* CH₃N(CH₃)CHCH(CH₃)O_ads → CH₃N(CH₂)CHCH(CH₃)O_ads + H_ads on silicon-terminated NiSi₂(111): r2SCAN+rVV10//rev-vdW-DF2 (remark: not checked against measurements) reaction energy (each species adsorbed separately) -0.42 eV
* wurtzite-structure AlN with 25% of its cation sites occupied by Sc, (0001) layer biaxially strained by +3%, one Al₃₆Sc₁₂N₄₈ quasirandom cell, no configurational averaging: DFT (LDA) (remark: the same calculation in HSE06 missed its lab check) computed band gap (counting any defect levels) 2.7 eV
* Co(CO)₃(NO)(ads) on clean Ru(0001), associative (non-dissociative) adsorption at 0.99 nm⁻²: r2SCAN+rVV10 (remark: partly dissociated, with a bond stretched by over 18%) net Bader charge on the adsorbate -1.60 e, work function change on adsorption 0.36 eV
* low-density a-InGaZnO₄ model with ρ = 5.24 g·cm⁻³, Zn atom (neighbours O at 1.94, 1.95, 1.98 and 2.17 Å; nearest metal In at 3.10 Å; 2.6 Å from the defect) at interstitial H (charge +1; as a hydroxyl; nearest metals Ga at 2.5 Å, Ga at 2.6 Å, Zn at 2.6 Å, In at 2.7 Å and Ga at 2.9 Å): HSE06 on r2SCAN geometries (remark: such values missed their lab check; a learned potential made the glass) quadrupole coupling C_Q of ⁶⁷Zn 20.2 MHz, field-gradient asymmetry η 0.44
* Si₂H₆/Si(100)-p(2×2), clean surface with buckled dimers, associative (non-dissociative) adsorption at 0.85 nm⁻²: r2SCAN+rVV10 (remark: at best metastable, as a reacted form is lower in r2SCAN+rVV10) vacuum level shift on adsorption -0.52 eV
* AlH2(dmap) adsorbed on Cu(111), dmap: 1-dimethylamino-2-propoxide: detailed balance with unit sticking on optB88-vdW//rev-vdW-DF2 (remark: the same calculation in rev-vdW-DF2 missed its lab check on binding energies; some starts fell apart, so it may be short-lived) log10 of the desorption rate constant in s⁻¹ (200 °C) 1.0, log10 of the desorption rate constant in s⁻¹ (300 °C) 3.9, log10 of the desorption rate constant in s⁻¹ (400 °C) 5.9
* gas-phase dissociative attachment (e + AlCl₂(OCH₂CF₃) → OCH₂CF₃ + AlCl₂⁻): PBE0-D3(BJ)//ωB97X-D3(BJ) (remark: not checked against measurements) thermochemical threshold energy at 0 K 2.51 eV
* aqueous N2H5⁺, singlet, protonated at amine N; ligand, in any protonation state: hydrazine: ωB97M-V/SMD//B3LYP-D4 with no outer waters intrinsic atomic orbital charge on the most negative donor atom -0.55 e, intrinsic atomic orbital charge on the most positive H 0.402 e